crystal & space group & functional & remark & formation enthalpy [eV atom⁻¹] \\
\hline
PdSe2Br2Cl4 & P-1, #2 & r2SCAN+rVV10 & doubtful: it includes the strain energy of another functional's geometry & -0.50 \\
Ir2TaMg & Pmmm, #47 & PET-MAD-S 1.6 (machine-learned potential) & - & -0.63 \\